{"formula": "Ru2B3", "sg": "P63/mmc", "case": "(0001) surface, ending in half a plane of B over Ru, B and B", "xc": "r2SCAN", "E_surf [J/m2]": 3.7}
{"formula": "intermetallic La2AuSn2", "sg": "C2/m", "case": "(001) surface, terminated by La over Sn", "xc": "r2SCAN", "E_surf [J/m2]": 0.8}
{"formula": "TaVO5 (tantalum vanadium oxide)", "sg": "P21/c", "xc": "r2SCAN", "minimum V–O interatomic distance [Å]": 1.69, "minimum Ta–O interatomic distance [Å]": 1.90}
{"formula": "GaO (gallium oxide)", "sg": "Imm2", "case": "(001) surface, terminated by half a layer of Ga over O", "xc": "r2SCAN", "mean surface energy γ [J/m2]": 1.11, "average tensile surface stress (τ11 + τ22)/2 [N/m]": 4.1}